Formula; Theory; Shortest C-Al distance (adsorbate C, surface Al) [angstrom]; d_max(C-C) within the adsorbate [angstrom]
CpH adsorbed on Al-terminated NiAl(100); rev-vdW-DF2; 2.03; 1.57
adsorbed cyclo[C(CHCH2)CHCHCHCH] on the Al-terminated Ni2Al3(10-11) surface; rev-vdW-DF2; 2.08; 1.51